Calculated properties

The V_C–S complex in TiC (titanium monocarbide) (Fm-3m, No. 225) (nearest neighbors of S: 6 Ti) was studied in r²SCAN, where its energy quantum of the softest of the three localised sulfur vibrations with the host held fixed equals 54 meV, its intermediate ħω of the three localized S modes in a rigid host lattice equals 54 meV and its energy of the highest of the three local vibrational modes of S in a frozen host lattice equals 54 meV.